At the SOGGA11 level, GdVO₄ (I4₁/amd) shows a largest atomic spin magnetic moment of 6.783 Bohr magnetons.
At the r²SCAN+D3(BJ) level, HfMoGe (Pnma) shows a density of states within about 0.4 eV of the Fermi energy of 0.411 states/eV per atom.